Simulation summary

| Compound | Case | Method | Remark | (+3/+2) charge transition level above the VBM of In0.5Ga0.5As [eV] |
|---|---|---|---|---|
| In vacancy near where Al2O3 meets the cation-terminated (001) face of In0.5Ga0.5As | 3.3 Å into the In0.5Ga0.5As from interface 2, the lower cation-terminated (001) face of In0.5Ga0.5As against Al2O3, at a site bonded to 4 As | HISS | one site in one model; one charge is only metastable; the defect moves or rebonds away from this site; not converged with the cell's size; the same calculation in HSE06 missed its lab check | 1.04 |